Simulation summary

## glassy Al₂SiO₅, reaction Si-O + H2 → Si-H + H-O of one molecule with one Si-O bond, at one 1.61 Å bond picked as typical, with the attacked Si bonded to 4 O, and the leaving O to 2 Si at an angle of 144° to the bond, with the molecule beside it, before it reacts
r2SCAN+rVV10 results
remark: a learned potential made the glass
Bader effective charge of the Si being attacked: 3.25 e
leaving O Bader charge: -1.64 e
partial charge (Bader) on the attacking H of the molecule: 0.00 e
transferred-H Bader charge: 0.00 e

## monoclinic ZrO2 (P21/c), Cr on Zr's site, charge -2, spin 2, about C1 symmetry, nucleus: Zr with 7 O at 2.05 to 2.32 Å, 3.52 Å from the atom with the most spin
r2SCAN on HSE06 geometries results
net unpaired spin inside the atomic Voronoi polyhedron: 0.011 electrons

## SiH₃Cl adsorbed on Si-terminated PtSi(011) (b < a < c) precovered with 17.7 Pt nm⁻², 1.58 nm² cell
optB88-vdW//rev-vdW-DF2 results
remark: the same calculation in rev-vdW-DF2 missed its lab check on clean surfaces; an adsorbed state may be short-lived; it may split as it lands; it binds differently on the clean surface
change in adsorbate binding energy from the clean surface (positive = weakened, negative = strengthened): -0.24 eV

## near-interface O vacancy with N incorporated in an amorphous Al₂O₃/bixbyite In₂O₃(001) stack, 1.2 Å into the amorphous Al2O3 from interface 1
r2SCAN meta-GGA results
remark: one site in one model; shallow levels aren't counted; the passivant doesn't stay bonded at the defect; includes a wider rearrangement of the stack; a more oxidized form may be more stable
stable charge state with the Fermi level at the valence band maximum of bixbyite In₂O₃: 5 e

## monoclinic HfO2 (P21/c), Cd on Hf's site, charge -1, spin 1/2, about C1 symmetry, nucleus: O with 3 Hf at 2.07 to 2.15 Å, 2.39 Å from the atom with the most spin
HSE06 hybrid DFT results
remark: this charge is never the stable one
isotropic ¹⁷O hyperfine constant A_iso: -32.1 MHz
electron–nuclear dipolar coupling constant T for ¹⁷O (A∥ = A_iso + 2T): -30.9 MHz
electric quadrupole interaction constant eQV_zz/h of O-17: -2.49 MHz
η_EFG: 0.47
net unpaired spin inside the atomic Voronoi polyhedron: 0.184 electrons
l = 0 projected spin population in the atom's PAW sphere: 0.005 electrons

## hafnium zirconate (HfZrO₄) (Pc), Al_Zr-Hᵢ pair, net spin 1 μB at charge -1 and 0 μB at charge -2, in a metastable form at charge -1
r2SCAN meta-GGA results
remark: one charge is never the lowest (negative U); the host also self-traps holes; such energies were too low in their lab check
vertical emission energy for recombination of a valence band hole with the defect in charge state -2: 0.17 eV
vertical hole photoionization energy of the defect in charge state -1: 4.04 eV

## the reaction Ru(C2H5)Cp(CO)2* + O* → Ru(C2H5)Cp(CO)* + CO2* on Ru(0001) precovered with 7.5 O per nm², 1.59 nm² cell
harmonic transition-state theory on RPBE//rev-vdW-DF2 results
remark: an adsorbed state may be short-lived; the barrier may be far too high, as the path may not begin at the reactant's lowest pose; the barrier may be too low, as DFT didn't follow the whole path; may be too fast, as any rise to the separated fragments isn't counted
log10 of the forward rate constant in s⁻¹ at 200 °C, per site at unit coverages: -11.1
log10 of the forward rate constant in s⁻¹ at 300 °C, per site at unit coverages: -6.9
log10 of the forward rate constant in s⁻¹ at 400 °C, per site at unit coverages: -3.9

## 4H-carborundum, Mg_Si-P_Si pair, 4H polytype, charge 0, spin 1/2, on the quasi-cubic site of Si and the quasi-cubic site of Si, about C1 symmetry, nucleus: P with 4 C at 1.74 to 1.84 Å, part of the defect, 3.79 Å from the atom with the most spin
r2SCAN on HSE06 geometries results
net unpaired spin inside the atomic Voronoi polyhedron: 0.000 electrons

## the gas-phase silylation WOCl4 + Si2Cl6 → WO(SiCl3)Cl3 + SiCl4
transition-state theory with Eckart tunneling on PW6B95-D3(BJ)//ωB97X-D3(BJ) results
remark: not checked against measurements
log10 of the bimolecular rate constant in cm³/(molecule·s) at 100 °C (high-pressure limit): -41.2
log10 of the bimolecular rate constant in cm³/(molecule·s) at 200 °C (high-pressure limit): -35.8
log10 of the bimolecular rate constant in cm³/(molecule·s) at 300 °C (high-pressure limit): -32.3
log10 of the bimolecular rate constant in cm³/(molecule·s) at 400 °C (high-pressure limit): -29.8

## Sb_W substitutional defect in amorphous Ni₅₅W₄₅, mean over sites
r2SCAN meta-GGA results
remark: not checked against measurements; a learned potential made the glass; only 1 site gave a value
substitution energy with bulk Sb and bulk W as reference states: 0.70 eV

## non-crystalline In₂O₃, In atom (bonded to 5 O; 3.23 Å from the defect) at an O vacancy holding two H (charge +2; as one H on metal and a hydroxyl; the missing O was bonded to 3 In; nearest metals In at 2.2 Å, In at 2.3 Å, In at 2.4 Å, In at 3.2 Å and In at 3.2 Å)
r2SCAN meta-GGA results
remark: such values missed their lab check, which had only other elements; a learned potential made the glass
¹¹⁵In quadrupole coupling C_Q (eQV_zz/h): -259 MHz
quadrupolar asymmetry: 0.58

## zirconium(IV) carbide (ZrC) (Fm3̄m), Pt diffusion by exchange with a vacancy, on Zr's site, paired with a vacancy of Zr, rich limits set by the pure elements or spontaneous vacancies, ignoring other compounds
RPBE on r2SCAN geometries results
remark: the same calculation in r2SCAN missed its lab check; a lower path may be missing; diffusion in real samples may be far faster
Ea for diffusion, equilibrium cv, Zr-rich: 9.45 eV
Ea for diffusion, equilibrium cv, C-rich: 8.57 eV

## bare (101̄0) surface of AlN, ordered monolayer of the carboxylic acid C7H6O2 (R-COOH → RCOO* + H*, R = phenyl, H* on a surface anion), 4.32 molecules per nm², 2 per cell
rev-vdW-DF2 results
mean count of surface attachment bonds: 1.5 per molecule
mean d(O_mol–Al_surf): 1.84 angstrom

## cubic diamond (carbon), Pd_C defect, charge 0, spin 1, about C3v symmetry, nucleus: Pd with 7 C at 1.85 to 2.50 Å, part of the defect and with the most spin
HSE06 hybrid DFT results
remark: transition-metal guests' couplings missed their lab check; the orbital term is left out, and may be large
Pd-105 anisotropic hf coupling b (A_parallel = a_iso + 2b): 30.0 MHz

## amorphous In-Ga-Zn-O (In:Ga:Zn = 3:1:1), O atom (bonded to 2 In and 1 Ga at 1.81 to 2.10 Å), defect-free, quenched sample 8
r2SCAN meta-GGA results
remark: such values missed their lab check; a learned potential made the glass
C_Q(¹⁷O): 6.15 MHz
quadrupolar asymmetry: 0.26

## fcc Cu Σ5(310)[001] symmetric tilt grain boundary with substitutional Ni, one Ni atom per 0.20 nm² of boundary, pulled along its normal at 0 K with the lateral lattice held, 40-site bicrystal 3.6 Å across at its narrowest with boundaries 12 Å apart, strain counted from the clean bicrystal's length
r2SCAN meta-GGA results
remark: the boundary hardly binds this guest, so it's unlikely to reach this coverage
Cu–Cu distance across the most strained bond at 0% strain: 2.93 angstrom
maximum void radius (center to nearest nucleus) at 0% strain: 2.0 angstrom

## N on O's site near the interface of amorphous Al2O3 on amorphous InGaZnO4, 1.8 Å into the amorphous InGaZnO4 from interface 2, at a site bonded to 2 In + 2 Zn
HSE06 hybrid DFT results
remark: one site in one model
net spin moment, q = +4: 1 μB
d_min of the N atom (bond to O, q = +4): 1.279 angstrom
q_IAO(N), charge state +4: -0.07 e
largest local magnetic moment by Hirshfeld analysis, on N, charge state +4: 0.47 μB

## bimolecular gas-phase exchange WHBr₄ + AlH₃ → WH₂Br₃ + AlH₂Br
collision theory for hard spheres 5 Å across results
remark: not checked against measurements; no saddle was found, and the real rate may be far lower; the pair may be trapped as a complex
log10 rate constant (upper bound, cm3 molecule-1 s-1, 100 °C, high-P limit): -9.4
log10 rate constant (upper bound, cm3 molecule-1 s-1, 200 °C, high-P limit): -9.3
log10 rate constant (upper bound, cm3 molecule-1 s-1, 300 °C, high-P limit): -9.3
log10 rate constant (upper bound, cm3 molecule-1 s-1, 400 °C, high-P limit): -9.3

## gas-phase reaction CoCp(CO) + Si(OOH)(OSiH3)3 → CoH(OOSi(OSiH3)3)Cp(CO), second reactant: a molecular model of a hydroperoxide; surface modeled: silica
PW6B95-D3(BJ)//ωB97X-D3(BJ) results
remark: not checked against measurements
ΔH of reaction at 298 K: -4.4 kJ mol⁻¹

## amorphous In-Ga-Zn-O (In:Ga:Zn = 1:1:2), O atom (bonded to 1 Ga and 2 Zn; 2.87 Å from the defect) at an O vacancy (charge +2; the missing O was bonded to 1 Ga and 3 Zn; nearest metals Zn at 1.7 Å, Zn at 2.4 Å, Ga at 2.4 Å, Zn at 3.0 Å and Ga at 3.3 Å)
r2SCAN meta-GGA results
remark: such values missed their lab check; a learned potential made the glass; includes a lasting rearrangement of the glass
C_Q(¹⁷O): 4.49 MHz
quadrupolar asymmetry: 0.47

## amorphous Ga-Zn oxide (Ga:Zn = 1:1), O atom (bonded to 1 Ga and 2 Zn; 3.52 Å from the defect) at an O vacancy (charge +2; the missing O was bonded to 1 Ga and 3 Zn; nearest metals Ga at 2.1 Å, Zn at 2.2 Å, Zn at 2.3 Å, Zn at 2.4 Å and Zn at 3.7 Å)
r2SCAN meta-GGA results
remark: not checked against measurements; a learned potential made the glass; without the cell's charged background, about 0.2 eV higher per unit of positive charge; with the core hole its sign may differ
initial-state O 1s binding energy relative to the average for oxygen in the defect-free film: 0.17 eV
initial-state ΔBE(O 1s) vs. the same atom without the defect: 0.23 eV

## Mg1 O2 Zn1 (Pmc2₁), Cuᵢ defect, an ordered alloy, with the pure elements as reservoirs
HSE06 hybrid DFT results
remark: a lower state may be missing; not checked against measurements
formation energy (EF = Eg/2): 2.16 eV
q minimizing the formation energy E_f(q) at EF = Eg/2 above the VBM: 1 e
formation energy E_f of the defect with charge +2 for a Fermi level at the top of the valence band: -0.77 eV
formation energy E_f of the defect with charge +1 for a Fermi level at the top of the valence band: 0.23 eV

## α-cristobalite SiO₂(101) slab bearing 4.9 single silanols (≡Si-OH) per square nanometer of surface, band of the Si-O stretch of OH bonded to Hf and Si (one mode per cell) at the reacting site before the step O-HfCl3* + H2O → O-HfCl2(OH)* + HCl (earlier: HfCl4 binds at O-H and loses Cl as HCl), 1.6 nm² cell
r2SCAN+rVV10 results
remark: not checked against measurements; less sure, as it couples to atoms that were held
surface-normal component of the infrared intensity per cell: 32 km/mol

## amorphous In-Ga-Zn oxide (In:Ga:Zn = 1:2:1), Zn atom (bonded to 5 O; to 4 O without the defect; 3.97 Å from the defect) at an O vacancy (charge 0; the missing O was bonded to 1 In, 1 Ga and 1 Zn; nearest metals Ga at 1.6 Å, Zn at 1.8 Å, In at 2.5 Å, Zn at 3.2 Å and Ga at 3.3 Å)
HSE06 on r2SCAN geometries results
remark: such values missed their lab check; a learned potential made the glass
⁶⁷Zn quadrupolar coupling constant C_Q: -21.4 MHz

## adsorbate-free β-Si₃N₄(0001), C atom (in CH3; bonded to 3 H, and to Si of the surface; one of 2 alike) of reacted AlMe2(OiPr) (split into Al (on N), 2 × CH3 (on Si) and C3H7O (on Si)), coverage 0.67 per nm²
HSE06 ΔSCF on r2SCAN+rVV10 geometries results
remark: its lab check passed, but had no case like this; the surface is metastable, as it has a lower form; other products may be lower
C 1s BE (vs. E_vac of the adsorbate-free surface, one-point calibration to experiment): 289.51 eV

## rocksalt magnesium monoxide, Rh_Mg defect, charge +2, spin 1/2, about D4h symmetry, nucleus: O with 6 Mg at 2.05 to 2.13 Å, 4.68 Å from the atom with the most spin, mean of 8 alike
HSE06 hybrid DFT results
isotropic ¹⁷O hyperfine constant A_iso: -0.25 MHz
electron–nuclear dipolar coupling constant T for ¹⁷O (A∥ = A_iso + 2T): -0.39 MHz
electric quadrupole interaction constant eQV_zz/h of O-17: -0.30 MHz
η_EFG: 0.54
net unpaired spin inside the atomic Voronoi polyhedron: 0.002 electrons
l = 1 component of the spin population in the atom's PAW sphere: 0.001 electrons

## lone Bi adatom on stepped Pt(111) at the B step (triangular microfacet)
RPBE results
remark: the same calculation in r2SCAN+rVV10 missed its lab check on barriers; the program warned about an electronic state
activation energy for adatom hopping along the foot of the step: 0.493 eV
interlayer hopping barrier Ea, upper step edge → lower terrace: 0.527 eV
EES (hopping), descent saddle relative to terrace saddle: 0.348 eV
activation energy for step descent via the exchange mechanism, starting at the upper edge: 0.669 eV
Ehrlich-Schwoebel (ES) barrier, exchange mechanism, as descent saddle minus terrace saddle: 0.490 eV

## niobium trialuminide (NbAl₃) (I4/mmm), Sc_Al defect, the lowest of the inequivalent sites
PBEsol on r2SCAN geometries results
remark: not checked against measurements
solution energy of Sc relative to bulk Sc and bulk Al: 0.55 eV

## amorphous In-Ga oxide (In:Ga = 1:2), O atom (bonded to 3 In and 1 Ga; 3.49 Å from the defect) at interstitial H (charge +1; as a hydroxyl; nearest metals Ga at 2.4 Å, In at 2.6 Å, In at 2.7 Å, In at 2.9 Å and Ga at 3.1 Å)
r2SCAN meta-GGA results
remark: such values missed their lab check; a learned potential made the glass
C_Q(¹⁷O): 1.38 MHz
quadrupolar asymmetry: 0.63

## Ti-O bond cleavage of cluster Ti(OH)₃-OTi(OH)₃ (modelling TiO₂) by aqueous oxalic acid, 3 further explicit waters, etchant at 1 mol/L, a path on which the metal first binds the new group
ωB97M-V/SMD//B3LYP-D4 results
remark: this method missed its lab check; no saddle was found, so a constrained structure stands in for it; includes the metal's uptake of water; the metal may hold too few waters; forms with a further bridge, which can be much lower, were left out
G(TS2) − ΣG(isolated reactants) for the Ti–O bond-forming step at 25 °C: -8.3 kJ mol⁻¹

## asymmetric-dimer Si₀.₅Ge₀.₅(100)-p(2×2) dosed from the pristine state to 6.5 adsorbed Cl per nm², reaction Cl(g) → Cl(surface), 1.23 nm² cell
HSE06//r2SCAN+rVV10 results
remark: r2SCAN+rVV10 missed its lab check on metals; one random arrangement of the alloy
average reaction energy from zero to this coverage: -3.64 eV

## molybdenum (Mo) (Im3̄m), cleavage fracture on a (100) plane decorated with Mn_Mo substitutional defects, 2.52 Mn per nm² or 1 per 4 primitive cells of the plane, neutral cell, cut between atomic planes 1.58 Å apart, with Mn on the relaxed surface after cleaving
r2SCAN meta-GGA results
remark: r2SCAN probably overstates the clean faces' magnetism
QTAIM atomic charge q(Mn): 0.24 e
minimum Mn-Mo distance: 2.767 angstrom
vertical position of Mn with respect to the outermost host atom (positive outward): 0.26 angstrom
local magnetic moment on Mn: 3.98 μB